Calculations on the initial uptake of MoO2Cl2 after the inhibitor acetylacetone (enol) (100 Pa; a full layer wherever it stays) on bare Cu(111) versus amorphous HfO2 with 6.7 OH per nm² (precursor at 10 Pa) with transition-state theory on rev-vdW-DF2//r2SCAN+rVV10 (no better than guessing on published processes) (remark: this method missed its lab check on sticking probabilities; first steps on ideal surfaces, not a film's selectivity; one patch of a glass that a learned potential made; the limits are for a further step that takes 1 s or no time; this approach missed its lab check on selectivity; uptake on Cu(111) is rough; uptake on HfO2 is rough) yield a lower limit of log_10[R_uptake(Cu(111))/R_uptake(HfO₂)] at 250 °C of 3.7 and an upper limit of the common logarithm of the uptake rate on Cu(111) divided by that on HfO₂, 250 °C of 9.7. Calculations on the reaction toluidine → C7H8N* + H* (by N-H scission, opening one of the surface's Si-O bonds; toluidine = p-toluidine) on amorphous SiO₂ with 4.1 OH/nm² (1.45 nm² surface unit cell) with r2SCAN+rVV10 (remark: not checked against measurements; one patch of a glass that a learned potential made; the slab has a lower form) yield a reaction energy from the separated reactants to the adsorbed products of -0.32 eV. Calculations on an In atom (bonded to 6 O; 2.82 Å from the defect) at interstitial H (charge -1; as a hydroxyl; nearest metals Zn at 2.5 Å, Ga at 2.5 Å, In at 2.8 Å, Zn at 2.8 Å and In at 3.0 Å) in amorphous indium gallium zinc oxide with an atomic ratio of In:Ga:Zn = 2:2:1 with LAK on r2SCAN geometries (remark: such values missed their lab check, which had only other elements; a learned potential made the glass; metals trap two of the electrons, and in HSE06 such forms are almost never as stable as charge +1) yield a ¹¹⁵In C_Q of 199 MHz. Calculations on an O atom (bonded to 1 In, 1 Ga and 1 Zn; 3.26 Å from the defect) at an O vacancy (charge 0; the missing O was bonded to 2 In and 1 Zn; nearest metals Zn at 1.7 Å, In at 1.9 Å, In at 2.4 Å, Zn at 2.9 Å and Zn at 3.1 Å) in InGaZnO₄ (amorphous, quench rate = 270 K/ps) with HSE06 on r2SCAN geometries (remark: such values missed their lab check; a learned potential made the glass) yield a ¹⁷O QCC (C_Q) of 6.13 MHz. Calculations on the reaction Zr(NMe2)4 → C8H23N4Zr* + H* (by C-H scission, on the surface's metal atoms; Zr(NMe2)4 = tetrakis(dimethylamido)zirconium) at a full inhibitor layer of aniline (bound by aniline → C6H6N* + ½ H2; 4.5 per nm²) on TiN (100), bare (1.78 nm² surface unit cell) with r2SCAN+rVV10 (remark: not checked against measurements) yield a reaction energy from the separated reactants to the adsorbed products of 1.70 eV. With transition-state theory with Eckart tunneling on ωB97M-V//ωB97X-D3(BJ), we obtain for the gas-phase reaction Hf(MeCp)2(CH3)2 + Si(OH)(NH2)3 → Hf(OSi(NH2)3)(MeCp)(CH3)2 + MeCpH (second reactant: a molecular model of a silanol on nitride; surface modeled: silicon nitride; MeCpH: 1-methylcyclopentadiene) (remark: not checked against measurements; part of the path wasn't followed, so the barrier may be higher) a log10 of the high-pressure-limit rate constant (cm³ molecule⁻¹ s⁻¹) at 100 °C of -24.6, a log10 of the high-pressure-limit rate constant (cm³ molecule⁻¹ s⁻¹) at 200 °C of -23.0, a log10 of the high-pressure-limit rate constant (cm³ molecule⁻¹ s⁻¹) at 300 °C of -21.9 and a log10 of the high-pressure-limit rate constant (cm³ molecule⁻¹ s⁻¹) at 400 °C of -21.1. Calculations on dissociative ionization of gaseous Fe(PF₃) to Fe + PF₃⁺ + 2 e⁻ by electron impact with r2SCAN-D4//ωB97X-D3(BJ) (remark: not checked against measurements; a ground state's spin is unsure) yield a thermochemical threshold at 0 K of 11.81 eV. Calculations on O_i in a-In-Ga-Zn-O (In:Ga:Zn = 1:4:1) (q = -1, d(O–Ga) = 1.94 Å, d(O–Zn) = 2.08, 2.42 Å) with r2SCAN meta-GGA (remark: a learned potential made the glass) yield a Bader charge of that O of -0.84 e.